DFT results

When Heusler LiNi2Sn is calculated with r2SCAN, the imaginary part of the interband dielectric function at 3 eV is 9.2 and the imaginary part of the interband dielectric function at 5 eV is 5.4.